First-principles data

4H-carborundum (P6<sub>3</sub>mc), Ti–P complex (TiSi–PSi), 4H polytype, charge 0, C1 symmetry, atom: the defect's P, with 4 C as neighbours by r²SCAN → highest single-atom vibrational wavenumber with all other atoms frozen 536 cm⁻¹, single-atom vibrational frequency along the axis of intermediate stiffness with all other atoms frozen 503 cm⁻¹, Einstein wavenumber along the softest principal axis (all other atoms fixed) 498 cm⁻¹
cubic Y2O3 (Ia-3), Hf on Y's site next to Si on Y's site, charge -2, C1 symmetry, atom: the defect's Si, with 2 O and 1 Y as neighbours by r²SCAN → highest single-atom vibrational wavenumber with all other atoms frozen 421 cm⁻¹, single-atom vibrational frequency along the axis of intermediate stiffness with all other atoms frozen 370 cm⁻¹, Einstein wavenumber along the softest principal axis (all other atoms fixed) 222 cm⁻¹
cubic Sc2O3 (Ia-3), N on O's site next to Zr on Sc's site, charge -2, C1 symmetry, atom: the defect's N, with 3 Sc and 1 Zr as neighbours by r²SCAN → highest single-atom vibrational wavenumber with all other atoms frozen 630 cm⁻¹, single-atom vibrational frequency along the axis of intermediate stiffness with all other atoms frozen 570 cm⁻¹, Einstein wavenumber along the softest principal axis (all other atoms fixed) 479 cm⁻¹
low quartz (silicon(IV) oxide), S–Al complex (SO–AlSi), charge +1, C1 symmetry, atom: the defect's Al, with 4 O as neighbours by r²SCAN (remark: the structure may be metastable in r2SCAN) → highest single-atom vibrational wavenumber with all other atoms frozen 653 cm⁻¹, single-atom vibrational frequency along the axis of intermediate stiffness with all other atoms frozen 474 cm⁻¹, Einstein wavenumber along the softest principal axis (all other atoms fixed) 355 cm⁻¹
cubic BAs (F-43m), interstitial H, charge 0, C3v symmetry, atom: the defect's H, with 1 B and 1 As as neighbours by r²SCAN → highest single-atom vibrational wavenumber with all other atoms frozen 2303 cm⁻¹, single-atom vibrational frequency along the axis of intermediate stiffness with all other atoms frozen 631 cm⁻¹, Einstein wavenumber along the softest principal axis (all other atoms fixed) 630 cm⁻¹
cubic zinc monoselenide, N–Al complex (NSe–AlZn), charge 0, C3v symmetry, atom: the defect's N, with 1 Al and 3 Zn as neighbours by r²SCAN → highest single-atom vibrational wavenumber with all other atoms frozen 608 cm⁻¹, single-atom vibrational frequency along the axis of intermediate stiffness with all other atoms frozen 465 cm⁻¹, Einstein wavenumber along the softest principal axis (all other atoms fixed) 465 cm⁻¹
2H-moly disulfide, P–C complex (PS–CS), 2H polytype, at the measured lattice, charge -1, C3v symmetry, atom: the defect's P, with 1 C and 3 Mo as neighbours by r²SCAN → highest single-atom vibrational wavenumber with all other atoms frozen 339 cm⁻¹, single-atom vibrational frequency along the axis of intermediate stiffness with all other atoms frozen 330 cm⁻¹, Einstein wavenumber along the softest principal axis (all other atoms fixed) 328 cm⁻¹
zinc blende boron nitride, C–C complex (CB–CB), charge 0, C2v symmetry, atom: the other of the defect's two C, with 3 N and 1 C as neighbours by HSE06 at r2SCAN's lattice → highest single-atom vibrational wavenumber with all other atoms frozen 1095 cm⁻¹
zinc-blende CdTe (F-43m), Cl on Te's site next to a vacancy of Cd, charge -1, C3v symmetry, atom: the defect's Cl, with 3 Cd as neighbours by PBEsol at r2SCAN's lattice → ω<sub>E</sub> (stiffest axis, all other atoms clamped, 64-site cell, 1 k-point) 125 cm⁻¹
wurtzite AlN (P63mc), Sc on Al's site next to Si on Al's site, charge +1, C1 symmetry, atom: the defect's Si, with 4 N as neighbours by RPBE at r2SCAN's lattice → highest single-atom vibrational wavenumber with all other atoms frozen 565 cm⁻¹
zinc-blende InP (F-43m), interstitial P, charge +3, Td symmetry, atom: the defect's P, with 4 P as neighbours by r²SCAN (remark: further local modes may be missing; may depend on the cell's size and k-points) → highest single-atom vibrational wavenumber with all other atoms frozen 246 cm⁻¹, single-atom vibrational frequency along the axis of intermediate stiffness with all other atoms frozen 243 cm⁻¹, Einstein wavenumber along the softest principal axis (all other atoms fixed) 242 cm⁻¹
zinc blende gallium monoarsenide, vacancy–O complex (VGa–OAs), charge -2, C3v symmetry, atom: the defect's O, with 3 Ga as neighbours by r²SCAN (remark: the cell may be too small) → highest single-atom vibrational wavenumber with all other atoms frozen 389 cm⁻¹, single-atom vibrational frequency along the axis of intermediate stiffness with all other atoms frozen 389 cm⁻¹, Einstein wavenumber along the softest principal axis (all other atoms fixed) 258 cm⁻¹
zinc-blende AlAs (F-43m), C on As's site next to Te on As's site, charge 0, Cs symmetry, atom: the defect's C, with 4 Al as neighbours by r²SCAN (remark: further local modes may be missing) → highest single-atom vibrational wavenumber with all other atoms frozen 595 cm⁻¹, single-atom vibrational frequency along the axis of intermediate stiffness with all other atoms frozen 566 cm⁻¹, Einstein wavenumber along the softest principal axis (all other atoms fixed) 560 cm⁻¹
diamond-cubic germanium (Fd-3m), Sn–P complex (SnGe–PGe), at the measured lattice, charge +1, C3v symmetry, atom: the defect's P, with 3 Ge and 1 Sn as neighbours by r²SCAN → highest single-atom vibrational wavenumber with all other atoms frozen 317 cm⁻¹, single-atom vibrational frequency along the axis of intermediate stiffness with all other atoms frozen 310 cm⁻¹, Einstein wavenumber along the softest principal axis (all other atoms fixed) 310 cm⁻¹
3C-gallium monophosphide, H–vacancy complex (H<sub>i</sub>–V<sub>P</sub>), charge 0, C2v symmetry, atom: the defect's H, with 2 Ga as neighbours by r²SCAN (remark: the cell may be too small; may depend on the cell's size and k-points) → highest single-atom vibrational wavenumber with all other atoms frozen 817 cm⁻¹, single-atom vibrational frequency along the axis of intermediate stiffness with all other atoms frozen 766 cm⁻¹, Einstein wavenumber along the softest principal axis (all other atoms fixed) 707 cm⁻¹
MgO (Fm-3m), B on Mg's site next to B on Mg's site, charge -1, C2v symmetry, atom: one of the defect's two B, with 2 O, 1 B and 1 Mg as neighbours by r²SCAN → highest single-atom vibrational wavenumber with all other atoms frozen 1128 cm⁻¹, single-atom vibrational frequency along the axis of intermediate stiffness with all other atoms frozen 753 cm⁻¹, Einstein wavenumber along the softest principal axis (all other atoms fixed) 514 cm⁻¹
bixbyite diindium trioxide, O–O complex (O<sub>i</sub>–O<sub>i</sub>), charge -2, C1 symmetry, atom: the defect's O nearest to O, with 1 O and 2 In as neighbours by r²SCAN → highest single-atom vibrational wavenumber with all other atoms frozen 676 cm⁻¹, single-atom vibrational frequency along the axis of intermediate stiffness with all other atoms frozen 512 cm⁻¹, Einstein wavenumber along the softest principal axis (all other atoms fixed) 208 cm⁻¹